According to GGA-PBEsol, the band of the Si-O stretch of OH bonded to Si (mixed with the motion of the slab's own bonds; 2 modes per cell) at the reacting site before the step O-HfI3* + NH3 → O-HfI2(NH2)* + HI (earlier: HfI4 binds at O-H and loses I as HI) on α-cristobalite SiO2(101) with 4.9 single silanols per nm² (1.6 nm² cell) (remark: not checked against measurements) has a per-cell infrared absorption intensity for light polarized normal to the surface of 16 km/mol. According to GGA-PBEsol, the band of the rock of NH2 bonded to Hf and Si (mixed with the twist of NH2 bonded to Hf and Si; one mode per cell) at the reacting site after the step N-H* + HfI4 → N-HfI3* + HI on β-Si3N4(0001) with NH2 and NH coverages of 6.0 and 6.0 nm⁻² (cell covering 1.5 square nanometres) (remark: not checked against measurements; the product may have lower forms; less sure, as it couples to atoms that were held) has a per-cell infrared absorption intensity for light polarized normal to the surface of 10 km/mol. According to rev-vdW-DF2, the band of the twist of SiH2 bonded to Cl and Ge (one mode per cell) at the reacting site after the step SiH3Cl(g) → SiH2Cl* + H* (at the two atoms of one dimer (bare Si and bare Ge)) on bare silicon (001) surface with a 2×1 reconstruction (cell covering 2.4 square nanometres) (remark: not checked against measurements; the product may have lower forms) has a per-cell infrared absorption intensity for light polarized normal to the surface of 1.1 km/mol. According to GGA-PBEsol, the band of the Ga-O stretch of OH bonded to Ga and In (one mode per cell) at the reacting site before the step O-GaMe2* + H2O → O-GaMe(OH)* + CH4 (earlier: GaMe3 binds at O-H and loses Me as CH4) on amorphous InGaZnO4 with 6.9 OH/nm² (cell covering 1.2 square nanometres) (remark: not checked against measurements; one small patch, and a learned potential made the glass; noisy force constants; less sure, as it couples to atoms that were held) has a per-cell infrared absorption intensity for light polarized normal to the surface of 1.9 km/mol. According to GGA-PBEsol, the band of the Hf-Cl stretch of Cl bonded to Hf (one mode per cell) at the reacting site after the step O-H* + O-HfCl3* → (O)2HfCl2* + HCl (earlier: HfCl4 binds at O-H and loses Cl as HCl) on amorphous HfO2 with 6.7 OH/nm² (cell covering 1.2 square nanometres) (remark: not checked against measurements; one small patch, and a learned potential made the glass; the product may have lower forms; less sure, as it couples to atoms that were held) has a per-cell infrared absorption intensity for light polarized normal to the surface of 14 km/mol.